First-principles data

compound & symmetry & system & theory & remark & result \\
\hline
Rh4NiRuAl6 & I4/mmm, No. 139 & - & LDA & - & average DOS within approximately ±0.4 eV of the Fermi level 0.301 states/eV per atom \\
GeSeTe & C2/m & - & rVV10 & - & cell volume per atom 28.2 Å3/atom \\
CdIn2SnO6 & R3, No. 146 & +1.5% uniaxial strain along [1-100] & r²SCAN & - & cell volume per atom 12.9 Å3/atom \\
BaRhAs2 & R-3m, No. 166 & - & PBEsol & - & resistivity ρ at 300 K 31.1 μΩ-cm \\
RbKPo & I-4m2, No. 119 & - & PET-MAD-S 1.6 (machine-learned potential) & - & formation energy referenced to the Fm-3m phases of K2Po and Rb2Po 10.25 meV/atom \\
Cu2Al2SeSTe2 & C2 & +1.5% uniaxial strain along [010] & PBEsol & without LO-TO splitting & highest optical phonon frequency at Γ 378 cm^-1 \\
NbPd2 & I4/mmm & - & HSE06 & - & average DOS within approximately ±0.2 eV of the Fermi level 0.389 states/eV per atom; average Fermi velocity 5.235 10⁵ m/s \\
MgCdZn2Te2S2 & Cm, No. 8 & - & PBEsol+D3(BJ) & - & conduction-band effective mass 0.13 m_e \\